{"compound": "YPd9In2", "space_group": "P4/mmm", "system": "neutral point defect V_Pd (site 2 of 4), supercell size: 24 atoms, reference: pure elements", "method": "HSE06", "remark": "doubtful: it includes the strain energy of another functional's geometry", "energy of formation [eV]": 1.25}
{"compound": "MgSbSe2Br", "space_group": "C2/m", "method": "LDA", "remark": "doubtful: it includes the strain energy of another functional's geometry", "E_form [eV atom⁻¹]": -0.90}
{"compound": "Mg4CuIn", "space_group": "C2/c", "system": "point defect Sn_Mg (13-fold site), 1 out of 16", "method": "optB88-vdW", "remark": "doubtful: it includes the strain energy of another functional's geometry", "substitution energy E_sub [eV]": 0.30}
{"compound": "Ni2Se3", "space_group": "R-3", "method": "PBEsol+SOC", "density of electronic states g(E) within roughly 0.4 eV on either side of the Fermi level [states/eV per atom]": 0.582}